Computed values

Compound, Symmetry, Method, Result
AgBi6O4(AsO4)4, #2, r²SCAN shifted to the HSE06 gap, zero-frequency electronic refractive index 2.13; high-frequency dielectric constant ε_∞ 4.55; refractive index n (λ = 589 nm) 2.41; long-wavelength birefringence 0.076; birefringence (λ = 589 nm) 0.279; absorption threshold for vertical transitions at α = 1 μm⁻¹ 2.05 eV
InTe, R3m, r²SCAN+rVV10 shifted to the HSE06 gap, zero-frequency electronic refractive index 2.99; high-frequency dielectric constant ε_∞ 8.97; refractive index n (λ = 589 nm) 3.48; long-wavelength birefringence 0.129; birefringence (λ = 589 nm) 0.079; absorption threshold for vertical transitions at α = 1 μm⁻¹ 1.27 eV
RaTi(PO4)2, #12, r2SCAN, energy above hull (E_hull) 0.0 meV atom⁻¹; E_coh 5.93 eV/atom; crystal density 4.46 g/cm^3; formation energy per atom including spin-orbit coupling -2.954 eV/atom
KLi2SbI6, #148, r²SCAN+rVV10, volume per atom 39.0 A^3/atom